First-principles data

According to vdW-DF2, triclinic PbSn3Ge4Si4 [P1] (remark: doubtful: it includes the strain energy of another functional's geometry) has an E_mix (ref. SnGeSi and PbGeSi, both C2/m) of 6.378 meV atom⁻¹.